Relaxed structures from a DFT study of As on Se's site at the Zn core of the 30° Shockley partial in ZnSe (F-43m)

They can include metastable forms and reference structures, such as a clean host or a free molecule. Learned potentials proposed many of the starting structures, and made any amorphous part.

The defect in the dipole's cell (AsSe287Zn288, charge -1), relaxed in r2SCAN:
576
Lattice="21.4935 -19.6491 0.9503 20.2659 19.6491 -1.1305 0 0 16.0278" pbc="T T T"
Se 11.008 9.372 -0.534
Zn 27.24 10.261 -0.526
Se 27.237 12.69 -0.487
Se 15.691 6.112 -0.376
Zn 24.961 6.975 -0.416
Se 17.987 9.385 -0.377
Se 24.938 9.417 -0.432
Zn 13.327 10.182 -0.437
Zn 20.302 10.209 -0.376
Se 13.352 12.657 -0.435
Se 20.313 12.664 -0.355
Zn 15.68 13.462 -0.363
Zn 22.63 13.501 -0.388
Zn 22.734 3.681 -0.269
Se 22.666 6.132 -0.349
Zn 18.003 6.926 -0.343
Se 22.665 15.949 -0.32
Zn 18.069 16.758 -0.272
Zn 20.619 0.406 -0.081
Se 25.247 -0.409 -0.046
Zn 13.696 0.389 -0.031
Se 16.166 -3.692 0.147
Se 23.124 -3.679 0.097
Zn 18.455 -2.865 0.086
Zn 25.442 -2.864 0.104
Se 30.2 -3.65 0.237
Se 13.921 -6.967 0.329
Se 27.865 -6.955 0.25
Zn 30.187 -6.127 0.332
Zn 11.547 -2.865 0.287
Zn 9.292 -6.147 0.539
Se 9.273 -3.731 0.612
Zn 32.53 -2.923 0.573
Se 37.227 -3.722 0.658
Zn 4.724 -2.851 0.745
Se 32.758 -0.422 0.84
Se 39.687 -0.429 0.804
Se 4.805 -0.402 0.853
Zn 2.54 0.429 0.95
Zn 37.407 0.412 0.852
Zn 9.392 0.278 1.049
Se 37.581 2.861 1.055
Zn 5.123 3.676 1.191
Zn 33.065 3.779 1.186
Zn 30.689 0.643 1.31
Se 33.062 6.201 1.263
Se 9.818 2.76 1.366
Se 30.742 3.016 1.423
Zn 7.519 6.896 1.4
Se 12.166 6.042 1.538
Zn 28.411 7.03 1.451
Se 28.408 9.456 1.467
Zn 26.086 13.512 1.531
Zn 12.174 3.534 1.592
Se 26.126 6.174 1.594
Zn 14.479 6.883 1.614
Se 14.492 9.36 1.574
Se 21.466 9.396 1.625
Zn 16.811 10.182 1.623
Zn 23.774 10.23 1.579
Se 16.837 12.648 1.639
Se 23.773 12.673 1.606
Se 16.957 2.85 1.728
Zn 19.255 3.667 1.748
Zn 26.16 3.735 1.66
Se 19.187 6.122 1.667
Zn 21.492 6.945 1.652
Zn 19.159 13.475 1.653
Se 19.208 15.933 1.722
Zn 21.536 16.777 1.697
Se 23.896 2.863 1.753
Se 21.783 -0.417 1.945
Zn 17.15 0.399 1.918
Zn 24.068 0.414 1.922
Se 14.882 -0.427 1.974
Se 28.692 -0.417 1.979
Se 24.251 -16.767 2.104
Zn 19.637 -15.946 2.13
Se 19.632 -3.682 2.099
Se 26.641 -3.674 2.145
Zn 14.976 -2.87 2.139
Zn 21.935 -2.868 2.084
Se 19.702 -13.495 2.206
Se 26.66 -13.505 2.224
Zn 22.026 -12.671 2.187
Se 22.043 -10.215 2.21
Zn 17.413 -9.391 2.247
Zn 24.366 -9.405 2.226
Se 17.385 -6.949 2.228
Se 24.356 -6.944 2.192
Zn 19.691 -6.13 2.179
Zn 26.679 -6.142 2.234
Zn 28.969 -2.884 2.187
Zn 15.116 -12.648 2.287
Se 29.019 -10.266 2.319
Se 15.103 -10.215 2.325
Zn 12.75 -6.136 2.333
Se 12.706 -3.717 2.285
Zn 31.339 -9.448 2.406
Se 31.354 -6.965 2.356
Zn 10.459 -9.387 2.477
Se 10.447 -6.965 2.527
Zn 33.684 -6.181 2.515
Se 33.731 -3.701 2.578
Zn 8.134 -2.825 2.626
Se 5.828 -3.709 2.732
Zn 36.079 -2.904 2.664
Se 36.223 -0.436 2.839
Zn 40.855 0.417 2.815
Se 1.376 -0.413 2.944
Zn 6.016 0.368 2.863
Zn 33.967 0.454 2.861
Se 8.225 -0.465 2.977
Zn 36.465 3.711 3.068
Se 6.264 2.841 3.195
Se 34.142 2.883 3.173
Zn 31.906 7.018 3.284
Zn 8.665 3.503 3.383
Zn 29.553 3.809 3.446
Se 8.672 6.031 3.407
Se 29.588 6.224 3.439
Zn 10.989 6.872 3.519
Se 11.005 9.361 3.471
Zn 27.24 10.261 3.483
Se 27.237 12.689 3.52
Se 13.435 2.798 3.635
Se 15.688 6.104 3.628
Zn 24.955 6.981 3.599
Se 17.987 9.382 3.629
Se 24.936 9.421 3.579
Zn 13.326 10.176 3.568
Zn 20.301 10.208 3.63
Se 13.353 12.652 3.572
Zn 15.681 13.46 3.642
Zn 22.63 13.5 3.619
Se 27.328 2.889 3.673
Zn 15.729 3.638 3.705
Zn 22.726 3.687 3.745
Se 22.663 6.136 3.662
Zn 17.999 6.922 3.662
Se 20.313 12.663 3.652
Se 22.665 15.948 3.689
Zn 18.07 16.759 3.733
Se 20.438 2.856 3.769
Se 11.443 -0.511 3.859
Se 18.324 -0.417 3.942
Zn 20.607 0.406 3.93
Zn 27.497 0.461 3.933
Se 25.246 -0.422 3.951
Zn 13.653 0.323 3.98
Se 20.769 -16.777 4.125
Zn 23.105 -15.948 4.11
Se 23.123 -3.681 4.104
Zn 18.448 -2.865 4.092
Zn 25.437 -2.88 4.127
Se 23.172 -13.489 4.188
Zn 18.561 -12.667 4.217
Zn 25.507 -12.682 4.22
Se 18.568 -10.219 4.245
Se 25.529 -10.216 4.236
Zn 20.884 -9.399 4.214
Se 20.864 -6.947 4.186
Zn 16.213 -6.127 4.232
Zn 23.179 -6.137 4.187
Se 16.157 -3.687 4.151
Se 30.203 -3.634 4.247
Se 16.243 -13.495 4.279
Zn 13.94 -9.394 4.336
Zn 27.861 -9.42 4.303
Se 13.915 -6.964 4.331
Se 27.864 -6.943 4.256
Zn 30.189 -6.13 4.336
Zn 11.564 -2.845 4.326
Se 11.626 -10.206 4.463
Zn 9.287 -6.132 4.55
Se 9.272 -3.723 4.61
Zn 32.549 -2.92 4.581
Se 37.228 -3.722 4.664
Zn 4.724 -2.852 4.756
Se 39.683 -0.428 4.806
Se 4.805 -0.403 4.875
Se 32.768 -0.423 4.858
Zn 37.403 0.412 4.854
Zn 2.54 0.428 4.96
Se 37.578 2.862 5.059
Zn 5.112 3.681 5.183
Zn 33.073 3.787 5.2
Se 33.062 6.206 5.272
Zn 30.734 0.66 5.397
Se 9.899 2.766 5.439
Se 30.747 3.028 5.445
Zn 7.514 6.911 5.376
Se 12.186 6.085 5.543
Zn 28.413 7.021 5.458
Se 28.407 9.448 5.472
Zn 26.092 13.518 5.537
Zn 12.207 3.603 5.59
Se 26.129 6.16 5.596
Zn 14.501 6.901 5.619
Se 14.499 9.373 5.581
Se 21.466 9.399 5.634
Zn 16.818 10.189 5.63
Zn 23.773 10.236 5.589
Se 16.839 12.652 5.646
Se 23.777 12.679 5.614
Se 16.95 2.85 5.732
Zn 26.165 3.721 5.674
Se 19.183 6.124 5.675
Zn 21.488 6.948 5.663
Zn 19.161 13.478 5.66
Se 19.208 15.935 5.728
Zn 21.534 16.779 5.704
Zn 10.275 0.278 5.768
Se 23.898 2.858 5.757
Zn 19.249 3.668 5.757
Se 21.786 -0.418 5.948
Zn 17.149 0.401 5.933
Zn 24.069 0.412 5.935
Se 14.883 -0.431 5.992
Se 28.709 -0.41 5.965
Se 24.246 -16.766 6.11
Zn 19.637 -15.946 6.136
Se 19.632 -3.682 6.104
Zn 21.934 -2.869 6.094
Se 19.701 -13.494 6.212
Se 26.657 -13.5 6.225
Zn 22.027 -12.672 6.195
Se 22.043 -10.215 6.218
Zn 24.367 -9.406 6.236
Se 17.385 -6.949 6.232
Se 24.357 -6.943 6.201
Zn 19.691 -6.13 6.186
Zn 26.68 -6.147 6.249
Se 26.642 -3.675 6.16
Zn 14.984 -2.87 6.158
Zn 28.967 -2.894 6.209
Zn 15.117 -12.645 6.294
Se 29.018 -10.255 6.316
Se 15.102 -10.212 6.33
Zn 17.413 -9.391 6.253
Zn 12.753 -6.152 6.347
Se 12.717 -3.733 6.302
Zn 31.341 -9.448 6.409
Se 31.355 -6.961 6.36
Zn 10.458 -9.395 6.483
Se 10.446 -6.972 6.529
Zn 33.687 -6.183 6.522
Se 33.734 -3.703 6.588
Zn 8.165 -2.857 6.645
Se 5.843 -3.697 6.74
Zn 36.084 -2.905 6.672
Se 36.232 -0.436 6.847
Zn 40.851 0.419 6.819
Se 1.37 -0.412 6.95
Se 8.214 -0.437 6.904
Zn 5.982 0.443 6.872
Zn 33.983 0.457 6.883
Zn 36.469 3.714 7.075
Se 6.275 2.884 7.192
Se 34.147 2.887 7.184
Zn 31.906 7.02 7.296
Zn 8.674 3.621 7.37
Se 8.666 6.101 7.401
Zn 29.554 3.813 7.477
Se 29.588 6.227 7.45
Zn 11.002 6.883 7.532
Se 11.009 9.37 7.478
Zn 27.24 10.259 7.488
Se 27.237 12.688 7.527
Se 13.446 2.828 7.641
Se 15.69 6.112 7.639
Zn 24.958 6.973 7.605
Se 17.987 9.386 7.638
Se 24.937 9.415 7.583
Zn 13.329 10.181 7.578
Zn 20.301 10.21 7.64
Se 13.355 12.656 7.581
Zn 22.629 13.502 7.627
Se 27.332 2.885 7.682
Zn 15.749 3.649 7.72
Se 22.664 6.133 7.667
Zn 18.001 6.926 7.672
Se 20.312 12.664 7.659
Zn 15.683 13.461 7.651
Se 22.664 15.95 7.694
Zn 18.072 16.758 7.741
Se 20.44 2.855 7.773
Zn 22.729 3.684 7.755
Se 11.452 -0.466 7.938
Se 18.333 -0.418 7.949
Zn 20.616 0.407 7.94
Se 25.246 -0.422 7.955
Zn 13.695 0.388 7.984
Zn 27.499 0.456 7.953
Se 20.769 -16.776 8.13
Zn 23.106 -15.947 8.119
Se 23.123 -3.68 8.112
Zn 18.453 -2.865 8.101
Zn 25.437 -2.878 8.149
Se 23.175 -13.488 8.195
Zn 18.562 -12.665 8.224
Zn 25.512 -12.685 8.23
Se 25.531 -10.218 8.244
Zn 20.883 -9.398 8.221
Se 20.864 -6.945 8.193
Zn 16.216 -6.132 8.239
Zn 23.178 -6.136 8.197
Se 16.165 -3.693 8.161
Se 16.244 -13.492 8.286
Se 18.567 -10.217 8.251
Zn 13.941 -9.398 8.346
Zn 27.865 -9.43 8.315
Se 13.919 -6.97 8.342
Se 27.867 -6.948 8.267
Zn 30.189 -6.128 8.345
Se 30.205 -3.63 8.255
Zn 11.546 -2.866 8.301
Se 11.625 -10.204 8.471
Zn 9.291 -6.148 8.552
Se 9.273 -3.732 8.626
Zn 32.553 -2.912 8.592
Se 37.231 -3.722 8.672
Zn 4.724 -2.851 8.759
Se 39.692 -0.428 8.813
Se 4.804 -0.401 8.867
Se 32.772 -0.417 8.867
Zn 37.414 0.415 8.861
Zn 2.539 0.429 8.963
Zn 9.392 0.278 9.063
Se 37.583 2.864 9.064
Zn 5.123 3.676 9.205
Zn 33.072 3.788 9.213
Se 33.064 6.207 9.28
Zn 30.73 0.652 9.423
Se 9.818 2.76 9.38
Zn 7.519 6.896 9.413
Se 30.752 3.025 9.463
Zn 28.411 7.026 9.47
Se 28.407 9.453 9.478
Zn 26.085 13.511 9.544
Zn 12.174 3.533 9.606
Se 12.166 6.042 9.552
Se 26.131 6.156 9.601
Zn 14.479 6.883 9.629
Se 14.492 9.36 9.589
Se 21.465 9.396 9.64
Zn 16.811 10.183 9.639
Zn 23.773 10.23 9.594
Se 23.772 12.673 9.62
Se 16.957 2.85 9.742
Zn 26.174 3.714 9.698
Se 19.186 6.122 9.681
Zn 21.491 6.945 9.67
Se 16.836 12.648 9.654
Zn 19.158 13.476 9.668
Se 19.208 15.934 9.737
Zn 21.536 16.777 9.712
Se 23.902 2.856 9.763
Zn 19.255 3.667 9.766
Zn 17.15 0.399 9.935
Se 14.882 -0.427 9.988
Se 21.792 -0.417 9.955
Se 28.697 -0.402 9.964
Zn 24.082 0.408 9.958
Se 24.251 -16.766 10.117
Zn 19.639 -15.945 10.142
Se 19.633 -3.681 10.113
Zn 21.936 -2.868 10.106
Se 19.703 -13.493 10.218
Se 26.66 -13.505 10.237
Zn 22.028 -12.67 10.201
Se 22.044 -10.214 10.224
Zn 24.368 -9.403 10.242
Se 17.386 -6.948 10.242
Se 24.359 -6.942 10.208
Zn 19.692 -6.129 10.194
Se 26.645 -3.671 10.171
Zn 14.976 -2.87 10.153
Zn 28.974 -2.875 10.225
Zn 15.119 -12.645 10.304
Se 29.019 -10.265 10.332
Se 15.104 -10.212 10.339
Zn 17.414 -9.389 10.261
Zn 12.75 -6.136 10.347
Zn 26.682 -6.139 10.258
Se 12.705 -3.718 10.299
Zn 31.34 -9.448 10.416
Se 31.356 -6.965 10.363
Zn 10.458 -9.389 10.492
Se 10.446 -6.966 10.539
Zn 33.684 -6.177 10.529
Se 33.733 -3.699 10.597
Zn 8.134 -2.825 10.639
Se 5.827 -3.709 10.746
Zn 36.081 -2.903 10.678
Se 36.246 -0.436 10.848
Zn 40.856 0.418 10.829
Zn 6.015 0.368 10.877
Zn 34 0.463 10.895
Se 8.224 -0.466 10.991
Se 1.377 -0.413 10.958
Zn 36.475 3.717 11.082
Se 6.263 2.841 11.208
Se 34.158 2.895 11.191
Zn 31.905 7.022 11.304
Zn 8.664 3.503 11.396
Se 8.672 6.031 11.421
Zn 29.545 3.812 11.497
Se 29.589 6.23 11.455
Zn 10.988 6.873 11.532
Se 11.004 9.362 11.484
Zn 27.24 10.26 11.495
Se 27.237 12.689 11.533
Se 13.435 2.798 11.649
Se 15.688 6.104 11.642
Zn 24.96 6.974 11.609
Se 17.986 9.382 11.644
Se 24.937 9.416 11.589
Zn 13.324 10.178 11.582
Zn 20.301 10.208 11.645
Se 13.351 12.653 11.587
Zn 22.629 13.5 11.633
Se 27.336 2.861 11.685
Zn 15.729 3.638 11.72
Se 22.666 6.131 11.673
Zn 17.999 6.922 11.677
Se 20.312 12.663 11.666
Zn 15.679 13.462 11.657
Se 22.664 15.948 11.704
Zn 18.068 16.758 11.748
Se 20.443 2.854 11.781
Zn 22.735 3.68 11.762
Se 11.443 -0.511 11.873
Zn 20.615 0.404 11.944
Se 18.329 -0.416 11.955
Se 25.272 -0.413 11.957
Zn 13.653 0.324 11.995
Se 20.768 -16.777 12.138
Zn 23.105 -15.949 12.123
Se 23.126 -3.68 12.118
Zn 18.449 -2.864 12.106
Zn 27.584 0.413 12.096
Se 23.172 -13.49 12.201
Zn 18.567 -12.663 12.23
Zn 25.507 -12.684 12.234
Se 25.529 -10.218 12.25
Zn 20.886 -9.397 12.228
Se 20.865 -6.946 12.2
Zn 16.214 -6.125 12.246
Zn 23.179 -6.134 12.204
Se 16.157 -3.686 12.165
Zn 25.441 -2.865 12.166
Se 16.25 -13.489 12.293
Se 18.57 -10.216 12.258
Zn 27.861 -9.42 12.317
Se 13.916 -6.961 12.344
Se 27.866 -6.947 12.272
Zn 30.19 -6.123 12.347
Se 30.208 -3.647 12.258
Zn 11.564 -2.844 12.34
Zn 13.941 -9.391 12.351
Se 11.627 -10.201 12.477
Zn 9.287 -6.133 12.563
Se 9.272 -3.724 12.623
Zn 32.539 -2.886 12.594
Se 37.227 -3.722 12.68
Zn 4.724 -2.853 12.77
Se 39.689 -0.428 12.821
Se 4.804 -0.403 12.89
Se 32.789 -0.399 12.854
Zn 37.409 0.412 12.872
Zn 2.539 0.427 12.975
Se 37.582 2.862 13.074
Zn 5.111 3.68 13.197
Zn 33.083 3.808 13.218
Se 33.075 6.225 13.288
Zn 7.513 6.91 13.389
Zn 30.732 0.657 13.502
Se 9.899 2.767 13.453
Se 30.779 3.054 13.459
Zn 28.411 7.028 13.472
Se 28.407 9.455 13.485
Zn 26.093 13.517 13.55
Zn 12.207 3.604 13.604
Se 12.185 6.086 13.557
Se 26.131 6.16 13.605
Zn 14.5 6.902 13.633
Se 14.498 9.374 13.595
Se 21.467 9.397 13.646
Zn 16.817 10.189 13.644
Zn 23.775 10.233 13.599
Se 23.778 12.678 13.627
Se 16.953 2.851 13.746
Zn 26.181 3.715 13.679
Se 19.186 6.123 13.688
Zn 21.492 6.945 13.674
Se 16.838 12.653 13.66
Zn 19.16 13.478 13.674
Se 19.206 15.935 13.743
Zn 21.533 16.778 13.719
Zn 10.275 0.279 13.781
Se 23.907 2.854 13.769
Zn 19.252 3.667 13.769
Zn 17.151 0.401 13.946
Zn 24.089 0.399 13.943
Se 14.884 -0.43 14.005
Se 21.794 -0.417 13.96
As 28.755 -0.413 14.036
Se 24.245 -16.767 14.125
Se 19.632 -3.68 14.117
Zn 21.936 -2.867 14.107
Zn 19.639 -15.947 14.151
Se 19.702 -13.495 14.227
Se 26.656 -13.502 14.239
Zn 22.027 -12.674 14.209
Se 22.041 -10.218 14.232
Zn 24.365 -9.41 14.25
Se 24.352 -6.952 14.215
Se 17.387 -6.945 14.246
Zn 19.693 -6.128 14.2
Se 26.646 -3.691 14.17
Zn 14.985 -2.869 14.171
Zn 28.966 -2.784 14.203
Zn 15.127 -12.635 14.309
Se 29.017 -10.258 14.33
Se 15.107 -10.204 14.344
Zn 17.418 -9.386 14.267
Zn 26.673 -6.143 14.262
Se 12.717 -3.731 14.316
Zn 31.34 -9.447 14.423
Se 31.352 -6.963 14.373
Zn 12.754 -6.15 14.362
Zn 10.459 -9.392 14.498
Se 10.447 -6.969 14.543
Zn 33.68 -6.175 14.534
Se 33.727 -3.698 14.597
Zn 8.165 -2.857 14.659
Zn 36.074 -2.904 14.686
Se 5.843 -3.698 14.754
Zn 40.85 0.418 14.837
Se 8.214 -0.437 14.918
Se 36.238 -0.437 14.863
Zn 5.982 0.443 14.886
Zn 33.982 0.448 14.879
Se 1.369 -0.413 14.966
Zn 36.47 3.712 15.09
Se 6.275 2.884 15.206
Se 34.154 2.882 15.196
Zn 31.905 7.024 15.307
Zn 8.674 3.621 15.384
Se 8.666 6.101 15.415
Zn 29.549 3.823 15.457
Se 29.588 6.24 15.464
Zn 11.001 6.885 15.547
Se 13.446 2.829 15.654
Se 27.323 2.911 15.705
Zn 15.749 3.649 15.732
Se 20.442 2.855 15.786
Zn 27.527 0.453 15.872
Se 11.452 -0.465 15.951
Se 18.335 -0.417 15.962
Se 20.768 -16.777 16.147
Zn 23.105 -15.949 16.134
Se 23.174 -13.49 16.21
Zn 18.564 -12.665 16.238
Zn 25.511 -12.688 16.244
Zn 20.884 -9.398 16.235
Se 20.863 -6.946 16.207
Zn 23.177 -6.133 16.207
Se 16.247 -13.493 16.3
Se 18.568 -10.217 16.266
Se 25.53 -10.222 16.258
Zn 27.864 -9.431 16.328
Zn 16.217 -6.13 16.253
Zn 13.943 -9.395 16.36
Se 11.627 -10.199 16.486
